crystal; space group; functional; magnetization M [μB/atom]
FeP4; C2/c; PBE; 0.00
Pb₃TlS₃F; P3m1; r2SCAN+rVV10; 0.00
Mo2Se3S; P3m1; r2SCAN+rVV10; 0.00
AuCsH₃; I4/mmm; r2SCAN+rVV10; 0.00
BePt₃Li₂; P-3m1; r²SCAN; 0.00
Sc2RuHg; P4/mmm; r²SCAN; 0.00
(NO2)BrF6; P2/m; r2SCAN+D4; 0.00
TcZrCaH₆; F-43m; PBEsol; 0.00
TaHg₂NaF₈; P2/m; HSE06; 0.00
half-Heusler PtLuSb; -; r2SCAN+rVV10; 0.00
BaB₅C; P4mm; r²SCAN; 0.00
Nb5Mo4Pd; P4/mmm; rev-vdW-DF2; 0.00